S1 Sb2 Se2 (#9) by DFT-PBEsol (remark: doubtful) → mean clamped-ion dielectric constant 14.32, static refractive index n(0) averaged over directions 3.784
NiAs-type aluminium arsenide (#194), +2% [0001] uniaxial strain by HSEsol+SOC → calculated bandgap energy 0.00 eV [observed: unstrained AlAs (zincblende, F-43m): band gap 2.15 eV (298 K)]
Pb1 V1 (#198) by DFT-PBEsol (remark: without LO-TO splitting) → maximum zone-center phonon frequency (no LO-TO splitting) 251 cm-1
NiGeO3 (R-3), R-3 order with 25% unlike pairs by DFT-PBEsol → magnetic moment per atom 0.40 μB per atom
In2 Pu1 (#65), (100) in-plane biaxial strain of +2.25%, no out-of-plane cell relaxation by optB86b-vdW (remark: not the ground state) → calculated bandgap energy 0.00 eV
As3 Cd2 I1 (#15), +1% isotropic strain within the (010) plane by DFT-r2SCAN → longest Cd bond length in the first coordination shell 3.018 Å, strain component in the direction normal to (010) -0.824 %
Pb3 S2 Te1 (#12), C2/m configuration by DFT-PBEsol (remark: doubtful: the gap is so narrow that the bands may be inverted) → effective mass of electrons 0.13 mₑ
Co1 Ni2 Ta1 (#123) by EAM (force field) → bulk modulus K 219 GPa